Cu4MgCd3Bi4 (P-43m) | vdW-DF3-opt1 | electronic density of states near the Fermi level (within about 0.4 eV): 0.318 states/eV per atom
Zr2Ni12Si7 (P-3) | AM05 | electronic density of states near the Fermi level (within about 0.4 eV): 0.536 states/eV per atom
HfCo6Ge6 (P6/mmm), (10-10)-plane biaxial strain: +0.8% | DFT (r2SCAN) | electronic density of states near the Fermi level (within about 0.4 eV): 0.584 states/eV per atom | energy difference ΔE with respect to the unstrained lattice: 2.157 meV atom⁻¹ | avg. in-plane stress (+ = tension): 3.317 GPa
ScV2B6 (P63/mmc) | hybrid DFT (HSE06) | electronic density of states near the Fermi level (within about 0.4 eV): 0.215 states/eV per atom
Ni2PdCu6Sn3 (Imm2), under 20 GPa pressure | DFT (r2SCAN) | electronic density of states near the Fermi level (within about 0.4 eV): 0.372 states/eV per atom
WCu6Ti5 (Cmmm) | DFT (r2SCAN) | electronic density of states near the Fermi level (within about 0.4 eV): 0.939 states/eV per atom
KUCuTe3 (Cmcm) | PBEsol+SOC | electronic density of states near the Fermi level (within about 0.4 eV): 0.925 states/eV per atom | maximum spin magnetic moment on a single atom: 1.714 μ_B | maximum absolute site-resolved orbital moment m_orb: 2.500 μ_B
TiHf2VO8 (C222) | OFR2 (remark: doubtful: the run may have ended in a false, metastable or unconverged electronic or spin state) | electronic density of states near the Fermi level (within about 0.4 eV): 0.272 states/eV per atom | electron spin polarization in an energy window around EF: 97.81 % | maximum spin magnetic moment on a single atom: 0.973 μ_B
Ta6NbWC4N4 (Fmm2), under uniaxial strain of -1% in the [010] direction | hybrid DFT (HSE06) | electronic density of states near the Fermi level (within about 0.4 eV): 0.346 states/eV per atom
Cr2C (Fddd), (001)-plane biaxial strain: -4.5% | DFT (r2SCAN) | electronic density of states near the Fermi level (within about 0.4 eV): 0.701 states/eV per atom | avg. in-plane stress (+ = tension): -35.69 GPa
NiV2S4 (C2/m), constrained to the NiAl2S4 lattice | DFT (r2SCAN) | electronic density of states near the Fermi level (within about 0.4 eV): 0.293 states/eV per atom | electron spin polarization in an energy window around EF: 76.15 % | maximum spin magnetic moment on a single atom: 1.821 μ_B
Nb3Mo2Ru (Cmmm) | hybrid DFT (HSE06) | electronic density of states near the Fermi level (within about 0.4 eV): 0.432 states/eV per atom
Mg4Zn2STe5 (P3m1) | DFT (r2SCAN) | electronic density of states near the Fermi level (within about 0.4 eV): 0.116 states/eV per atom
Al3B3Sb4As2 (P3m1), -2.4% biaxial strain in the (0001) plane, other dimensions held | DFT (PBEsol) | electronic density of states near the Fermi level (within about 0.4 eV): 0.168 states/eV per atom | energy difference ΔE with respect to the unstrained lattice: 10.27 meV atom⁻¹ | avg. in-plane stress (+ = tension): -3.534 GPa
Co3Pt4Cu5 (P3m1) | AM05 | electronic density of states near the Fermi level (within about 0.4 eV): 0.757 states/eV per atom | electron spin polarization in an energy window around EF: -33.13 % | maximum spin magnetic moment on a single atom: 1.753 μ_B
Sc4MnRu (Pmmn), constrained to the Ti4MnRu lattice | DFT (r2SCAN) | electronic density of states near the Fermi level (within about 0.4 eV): 0.891 states/eV per atom | electron spin polarization in an energy window around EF: -30.32 % | maximum spin magnetic moment on a single atom: 2.831 μ_B
rock salt CdO | vdW-DF2 | electronic density of states near the Fermi level (within about 0.4 eV): 0.408 states/eV per atom | Hill-averaged shear modulus GH: 42.58 GPa | Young's modulus (Voigt–Reuss–Hill average): 113.4 GPa | Poisson's ratio from the Hill-averaged bulk and shear moduli: 0.331 | polycrystalline longitudinal sound velocity: 4.798 km s⁻¹ | transverse acoustic velocity vT in polycrystalline form: 2.410 km s⁻¹
MnPd8 (I4/mmm), spin polarisation off | r²SCAN-L | electronic density of states near the Fermi level (within about 0.4 eV): 1.740 states/eV per atom
Hf4FeGa (P4/mcc) | LDA (VWN) | electronic density of states near the Fermi level (within about 0.4 eV): 1.098 states/eV per atom
PtFe6Ni7 (P4/mmm), at 6 GPa | DFT (PBEsol) (remark: doubtful: the average over energy may be far from the value at the Fermi level itself, and can even change the other way) | electronic density of states near the Fermi level (within about 0.4 eV): 0.936 states/eV per atom
CaMnRuGe2 (I-4m2), parallel spins | DFT (r2SCAN) | electronic density of states near the Fermi level (within about 0.4 eV): 0.430 states/eV per atom | electron spin polarization in an energy window around EF: -13.76 % | maximum spin magnetic moment on a single atom: 3.218 μ_B
Ti12CO3N2 (Cmm2), under 5 GPa pressure | HSE03 | electronic density of states near the Fermi level (within about 0.4 eV): 0.412 states/eV per atom
RuCu3Al8 (C222), +2.4% biaxial strain in the (010) plane | DFT (LDA) | electronic density of states near the Fermi level (within about 0.4 eV): 0.410 states/eV per atom
WCrNi6 (Pmm2), -1% uniaxial strain along [010] | DFT (PBEsol) | electronic density of states near the Fermi level (within about 0.4 eV): 0.920 states/eV per atom | maximum spin magnetic moment on a single atom: 1.258 μ_B | energy difference ΔE with respect to the unstrained lattice: 1.177 meV atom⁻¹ | axial stress under uniaxial loading (tensile positive): -3.547 GPa
Pb4Zn3Se7 (R3m), under 4 GPa pressure | SOGGA11 | electronic density of states near the Fermi level (within about 0.4 eV): 0.119 states/eV per atom
Nb4MnRu (Pmmn) | DFT (PBEsol) | electronic density of states near the Fermi level (within about 0.4 eV): 0.726 states/eV per atom
TaMo4S6Se4 (P3m1) | rev-vdW-DF2 | electronic density of states near the Fermi level (within about 0.4 eV): 0.488 states/eV per atom
Sn2Ta2SSe7 (P3m1) | HSE06+D3(BJ) | electronic density of states near the Fermi level (within about 0.4 eV): 0.263 states/eV per atom
TaNb2Co2Al7 (Cm), under uniaxial strain of +0.75% in the [010] direction | DFT (PBEsol) | electronic density of states near the Fermi level (within about 0.4 eV): 0.665 states/eV per atom | energy difference ΔE with respect to the unstrained lattice: 0.675 meV atom⁻¹ | axial stress under uniaxial loading (tensile positive): 2.115 GPa
ZrMoSi2C4 (P3m1), P3m1-type order, 20% pairs of dissimilar atoms | r²SCAN+D3(BJ)-ATM (remark: doubtful: the average over energy may be far from the value at the Fermi level itself, and can even change the other way) | electronic density of states near the Fermi level (within about 0.4 eV): 0.320 states/eV per atom
CrAs2 (Pa-3) | OFR2 | electronic density of states near the Fermi level (within about 0.4 eV): 0.819 states/eV per atom | electron spin polarization in an energy window around EF: 25.56 % | maximum spin magnetic moment on a single atom: 2.814 μ_B | total-energy difference E − E_C2/m: 106.0 meV atom⁻¹
CoFe3N4 (Amm2) | DFT (r2SCAN) | electronic density of states near the Fermi level (within about 0.4 eV): 0.543 states/eV per atom | energy difference ΔE with respect to the Pc ordered configuration: 0.581 meV atom⁻¹